Calculated properties

TASK gives N_O with added H near the a-HfO$_2$/a-In$_2$O$_3$ interface (0.6 Å into the amorphous In2O3 from interface 1) (remark: one site in one model; a metastable level in HSE06; the glass itself may hold the carrier; the passivant doesn't stay bonded at the defect; includes a wider rearrangement of the stack; the same calculation in HSE06 missed its lab check) a Fermi level above the amorphous In$_2$O$_3$ VBM at which charge states +3 and +2 have equal formation energy of 1.65 eV.